Calculated properties

r2SCAN+rVV10 run on holmium gallium telluride (Ho3GaTe2) (space group Immm) finished: volume = 27.3 Å³ per atom
DFT-HSE06 run on Cr1 K3 O8 (space group I-42m) (remark: the magnetic order is undecided) finished: largest atomic moment = 1.15 μB, magnetisation = 0.07 T, lead of parallel spins over the best other order = 0.0 meV per magnetic atom
DFT-r2SCAN run on LaZnSn (space group P63/mmc) finished: energy of the cheapest swap of two unlike atoms = 1.16 eV
DFT-r2SCAN run on Ti2InN MAX phase, (10-11) surface plane finished: surface energy = 1.69 J/m²
DFT-r2SCAN run on Ba1 Cu1 Fe1 O5 Y1 (space group P4mm), (102) surface plane (remark: may be polar) finished: surface energy = 1.08 J/m²
HSE06 with spin-orbit coupling where it matters, over all directions run on Lu3 O7 Sb1 (space group Cmcm) finished: mean electron mass = 0.46 electron masses
DFT-r2SCAN run on Ni5Zn2Si (space group Cmmm), (100) surface, no spin finished: surface energy = 1.91 J/m²
r2SCAN+U run on yttrium chromium molybdenum oxide (Y16CrMo15O48) (space group P-1), (01-1) surface plane finished: surface energy = 1.68 J/m²
r2SCAN+rVV10 run on In1 N1 O1 Zn1 (space group P3m1) finished: calculated band gap = 0.25 eV
DFT-r2SCAN run on Gd2Al3Si4 (space group Cmce) finished: energy of formation = -0.38 eV per atom
DFT-r2SCAN run on titanium aluminum germanide (Ti2AlGe3) (space group Amm2) finished: density = 5.96 g/cm³, energy above competing phases = -7 meV/atom, cohesive energy = 4.57 eV/atom, states at Fermi level = 0.30 per eV per atom
r2SCAN+U run on magnesium chromium oxide (MgCr2O4) (space group Fd-3m) finished: energy of the cheapest swap of two unlike atoms = 2.03 eV
the study of a defect (r2SCAN, against HSE06's band edges, with one trapped carrier's self-interaction removed) run on HfO2 (space group Pca21), interstitial Li finished: defect's formation energy in mid-gap, under the growth that favours it = 0.26 eV, interstitial's formation energy in mid-gap, from its element = -0.27 eV
DFT-r2SCAN run on intermetallic LuNiGa2 (space group Cmcm) finished: net moment = 0.00 μB per atom
DFT-r2SCAN run on intermetallic Rh4Zn3Al (space group P4/mmm) finished: bulk modulus = 202 GPa
DFT-r2SCAN run on B1 Se3 Tl3 (space group P21/m) finished: bulk modulus = 16 GPa
DFT-r2SCAN run on barium palladium antimonide (BaPd2Sb2) (space group I4/mmm) finished: density = 7.89 g/cm³, energy above competing phases = 8 meV/atom, cohesive energy = 3.92 eV/atom, states at Fermi level = 0.39 per eV per atom
DFT-HSE06 run on Ba2Bi2O5 (space group P21/c) finished: calculated band gap = 2.81 eV
DFT-r2SCAN run on HfTi4N6 (space group C2/m) finished: shear modulus = 169 GPa, Young's modulus = 410 GPa
DFT-r2SCAN run on N4 O2 Zr9 (space group P-3c1), (11-20) surface plane finished: surface energy = 2.37 J/m²
DFT-r2SCAN run on vanadium gallium carbide (V5GaC2) (space group Immm) finished: density = 6.39 g/cm³, energy above competing phases = 43 meV/atom, cohesive energy = 5.64 eV/atom, states at Fermi level = 0.39 per eV per atom
r2SCAN0 run on Sr24CrHf5O36 (space group P-3) finished: calculated band gap = 3.98 eV
r2SCAN+rVV10 run on Li5ReN4 (space group Pmmn) finished: bulk modulus = 78 GPa
DFT-HSE06 run on La2Sn2O7 pyrochlore finished: complexity factor of the electrons in HSE06 = 1, electron mass in HSE06, in the lightest direction = 0.36 mₑ, electron mass in HSE06, in the heaviest direction = 0.36 mₑ, least vertical distance from the electrons' band to the next, near its edge, in HSE06 = 1.78 eV, assured complexity factor of the electrons in HSE06 = 1, assured density-of-states mass of the electrons in HSE06 = 0.35 mₑ